DFT results

crystal, symmetry, theory, result
NaLi2VF6, R3, HSE, theoretical band-gap energy 3.75 eV
CaY2Ag2, P4/mbm, r²SCAN, electronic density of states at the Fermi level N(EF) 1.07 per eV per atom